Computed values

WRh2Co in Ama2 by BEEF-vdW → net spin moment 0.20 μ_B/atom
LaNi9In2(100) in P4/mbm, slab thickness = 8.2 Å by AM05 → net spin moment 0.15 μ_B/atom
Y6CoBr10(001) in P-1, slab thickness = 8.4 Å by HSE06 → net spin moment 0.06 μ_B/atom
MnPt3(0001) in P6_3/mmc, slab thickness = 9.0 Å by r2SCAN → net spin moment 1.23 μ_B/atom
ScTiNi(10-10) in P-62m, slab thickness = 3.6 Å by r2SCAN → net spin moment 0.40 μ_B/atom
Ti4CuAg5 in Amm2 by PBEsol → net spin moment 0.24 μ_B/atom
Ca2Ru3O8 in C2/m by PBEsol → net spin moment 0.11 μ_B/atom
Dy2Pd2Cd(100) in P4/mbm, slab thickness = 3.8 Å by PBEsol → net spin moment 1.87 μ_B/atom
CoPt3, (111)-oriented film, thickness ≈ 11 Å, Zn substituted for the outermost Co by r2SCAN → net spin moment 0.48 μ_B/atom
CePdCd in P-62m by r2SCAN → net spin moment 0.30 μ_B/atom
trirutile Cr2WO6(100), slab thickness = 6.8 Å by r2SCAN (remark: not the ground state) → net spin moment 0.67 μ_B/atom
CrPd4(110) in I4/m, slab thickness = 4.3 Å by PBEsol (remark: not the ground state) → net spin moment 0.68 μ_B/atom